Calculated properties

Calculations on Ca3CTe (space group Pm-3m) with TPSS yield an E_form of -0.66 eV per atom. Calculations on Ag3Cu3Sn2 (space group P-6m2) with LDA (remark: doubtful: it includes the strain energy of another functional's geometry) yield an E_form of 0.07 eV per atom. Calculations on Li6NBr3 (space group I4/m) (started as I4/m) with MS2 (remark: doubtful: it includes the strain energy of another functional's geometry) yield an E_form of -1.14 eV per atom. Calculations on TiTa (space group R-3m) with rev-vdW-DF2 yield an E_form of 0.15 eV per atom. Calculations on TiNiIn (space group Amm2) with PBE (remark: doubtful: it includes the strain energy of another functional's geometry) yield an E_form of -0.06 eV per atom. With r²SCAN, we obtain for BaCaHf2O6 (space group Pm) (remark: doubtful: it includes the strain energy of another functional's geometry) an E_form of -3.58 eV per atom. With SevenNet-0 (machine-learned potential), we obtain for LaYAl2O6 (space group P4/mmm) an E_form of -3.28 eV per atom. Calculations on MoIrCoNi (space group Pmmm) with LDA yield an E_form of -0.12 eV per atom. With SevenNet-l3i5 (machine-learned potential), we obtain for NaBaZrBiO6 (space group F-43m) an E_form of -2.15 eV per atom. With PBE, we obtain for MoPAs (space group Cm) (remark: doubtful: it includes the strain energy of another functional's geometry) an E_form of -0.36 eV per atom. Calculations on AuCuSnBi (space group P3m1) with r²SCAN yield an E_form of 0.00 eV per atom. With PBEsol, we obtain for Ti6GaAs (space group P-6m2) an E_form of -0.44 eV per atom. Calculations on CdMgSe2 (space group P3m1) with LDA yield an E_form of -0.89 eV per atom. With PBEsol, we obtain for Cu3Au-type Ni3Pt an E_form of -0.07 eV per atom. Calculations on Ca2CrNiO5 (space group Ima2) with PBE+U yield an E_form of -2.38 eV per atom. With PBE, we obtain for Hf2ZrTiO8 (space group Pmm2) (remark: doubtful: it includes the strain energy of another functional's geometry) an E_form of -3.33 eV per atom.